DFT results

With transition-state theory on optB88-vdW//r²SCAN+rVV10, we obtain for the reaction Ru(EtCp)2 → Ru(EtCp)* + EtCp* (Ru(EtCp)2 = bis(ethylcyclopentadienyl)ruthenium) at a full inhibitor layer of pyridine (bound by pyridine → C5H4N* + ½ H2; 4.7 per nm²) on bare Cu(111) (1.48 nm² cell, gas at 10 Pa) (remark: not checked against measurements; a surface atom is drawn up, over an unknown barrier; from a constrained structure, not a true saddle; the final products' energy is unknown; with estimated vibrations) a log10 of the site-normalized net reaction rate in s⁻¹ at 150 °C, with competing channels neglected of -38.1, a log10 of the site-normalized net reaction rate in s⁻¹ at 250 °C, with competing channels neglected of -31.0 and a log10 of the site-normalized net reaction rate in s⁻¹ at 350 °C, with competing channels neglected of -26.1.
With transition-state theory on optB88-vdW//r²SCAN+rVV10, we obtain for the reaction Hf(NMe2)4 → HfC8H24N4(H)* (in which the surface's O-H bond parts, with what it took from the surface in brackets; Hf(NMe2)4 = tetrakis(dimethylamido)hafnium) at a full inhibitor layer of trichloro(propyl)silane (bound by Si(nPr)Cl3 + H* → SiC3H7Cl2* + HCl; 2.5 per nm²) on amorphous HfO<sub>2</sub> with 6.7 OH per 100 Å² of surface (1.19 nm² periodic slab, gas held at 10 Pa) (remark: not checked against measurements; one patch of a glass that a learned potential made; the product can fall back, so it assumes a further step that takes 1 s; with estimated vibrations) a log10 of the site-normalized net reaction rate in s⁻¹ at 150 °C, with competing channels neglected of -11.3, a log10 of the site-normalized net reaction rate in s⁻¹ at 250 °C, with competing channels neglected of -13.1 and a log10 of the site-normalized net reaction rate in s⁻¹ at 350 °C, with competing channels neglected of -14.4.
Calculations on the reaction C4H7O2* + H* → C3H8 + CO2* at a full inhibitor layer of butanoic acid (bound by nPrCOOH + OH* → C4H7O2* + H2O; 3.4 per nm²) on amorphous SiO<sub>2</sub> with 4.1 OH per 100 Å² of surface (cell footprint 1.45 nm²) with transition-state theory on ωB97M-V//r²SCAN+rVV10 (remark: r2SCAN+rVV10 missed its lab check on layers' densities and losses; a higher saddle may lie on the way; one patch of a glass that a learned potential made; the loss may only thin the layer; the slab has a lower form; with estimated vibrations) yield a log10 of the site-normalized net reaction rate in s⁻¹ at 150 °C, with competing channels neglected of -31.9, a log10 of the site-normalized net reaction rate in s⁻¹ at 250 °C, with competing channels neglected of -23.2, a log10 of the site-normalized net reaction rate in s⁻¹ at 350 °C, with competing channels neglected of -17.3 and a log10 of the site-normalized net reaction rate in s⁻¹ at 450 °C, with competing channels neglected of -13.1.
Calculations on the reaction N-H* + SiH2(NEt2)2 → N-SiH2(NEt2)* + HNEt2 (SiH2(NEt2)2 = bis(diethylamino)silane) on amorphous Si<sub>3</sub>N<sub>4</sub> with 4.3×10¹⁴ cm⁻² NH<sub>2</sub> and 4.3×10¹⁴ cm⁻² NH (2.33 nm² periodic slab, gas held at 10 Pa) with transition-state theory on optB88-vdW//r²SCAN+rVV10 (remark: r2SCAN+rVV10 missed its lab check on sticking probabilities; its edge-sharing tetrahedra may be unusually reactive; one patch of a glass that a learned potential made; the slab has a lower form) yield a log10 of the site-normalized net reaction rate in s⁻¹ at 150 °C, with competing channels neglected of -7.1, a log10 of the site-normalized net reaction rate in s⁻¹ at 250 °C, with competing channels neglected of -6.4, a log10 of the site-normalized net reaction rate in s⁻¹ at 350 °C, with competing channels neglected of -5.9 and a log10 of the site-normalized net reaction rate in s⁻¹ at 450 °C, with competing channels neglected of -5.5.
With transition-state theory on rev-vdW-DF2//r²SCAN+rVV10, we obtain for the reaction Ru(EtCp)2 → C14H17Ru* + H* (by C-H scission; Ru(EtCp)2 = bis(ethylcyclopentadienyl)ruthenium) at a full inhibitor layer of methanethiol (bound by MeSH → CH3S* + ½ H2; 6.3 per nm²) on clean ruthenium (0001) surface (1.57 nm² periodic slab, gas held at 10 Pa) (remark: not checked against measurements; a spectator ligand has slipped on or left its metal; assumes that the H is carried off; the inhibitors move aside, over an unknown barrier; with estimated vibrations) a log10 of the site-normalized net reaction rate in s⁻¹ at 150 °C, with competing channels neglected of -35.4, a log10 of the site-normalized net reaction rate in s⁻¹ at 250 °C, with competing channels neglected of -28.9 and a log10 of the site-normalized net reaction rate in s⁻¹ at 350 °C, with competing channels neglected of -24.5.
Calculations on the reaction benzotriazole → C6H4N3* + H* (by N-H scission, with the H going to the surface's N) on clean TiN(100) (1.16 nm² periodic slab, gas held at 10 Pa) with transition-state theory on rev-vdW-DF2//r²SCAN+rVV10 (remark: this method missed its lab check on sticking probabilities; the product can fall back, so it assumes a further step that takes 1 s; with estimated vibrations) yield a log10 of the site-normalized net reaction rate in s⁻¹ at 150 °C, with competing channels neglected of 1.0, a log10 of the site-normalized net reaction rate in s⁻¹ at 250 °C, with competing channels neglected of -1.0, a log10 of the site-normalized net reaction rate in s⁻¹ at 350 °C, with competing channels neglected of -3.0 and a log10 of the site-normalized net reaction rate in s⁻¹ at 450 °C, with competing channels neglected of -4.5.
Calculations on the reaction Hf(NMe2)4 → Hf(NMe2)3* + NMe2* (Hf(NMe2)4 = tetrakis(dimethylamido)hafnium) at a full inhibitor layer of trimethoxy(phenyl)silane (bound by SiPh(OMe)3 → SiC9H13O3* + ½ H2; 1.3 per nm²) on clean tungsten (110) surface (1.48 nm² periodic slab, gas held at 10 Pa) with transition-state theory on optB88-vdW//r²SCAN+rVV10 (remark: not checked against measurements; the product can fall back, so it assumes a further step that takes 1 s; with estimated vibrations) yield a log10 of the site-normalized net reaction rate in s⁻¹ at 150 °C, with competing channels neglected of -5.9, a log10 of the site-normalized net reaction rate in s⁻¹ at 250 °C, with competing channels neglected of -7.9 and a log10 of the site-normalized net reaction rate in s⁻¹ at 350 °C, with competing channels neglected of -9.8.
Calculations on the reaction [C2H5O]* + Ru(EtCp)2 → EtCp* + [C2H5O]Ru(EtCp) (Ru(EtCp)2 = bis(ethylcyclopentadienyl)ruthenium) at a full inhibitor layer of ethanol (bound by EtOH + OH* → C2H5O* + H2O; 5.4 per nm²) on amorphous Al<sub>2</sub>O<sub>3</sub> with 7.2 OH per 100 Å² of surface (1.11 nm² periodic slab, gas held at 10 Pa) with transition-state theory on optB88-vdW//r²SCAN+rVV10 (remark: not checked against measurements; from a constrained structure, not a true saddle; one patch of a glass that a learned potential made; the final products' energy is unknown; the slab has a lower form; with estimated vibrations) yield a log10 of the site-normalized net reaction rate in s⁻¹ at 150 °C, with competing channels neglected of -47.3, a log10 of the site-normalized net reaction rate in s⁻¹ at 250 °C, with competing channels neglected of -38.7 and a log10 of the site-normalized net reaction rate in s⁻¹ at 350 °C, with competing channels neglected of -32.9.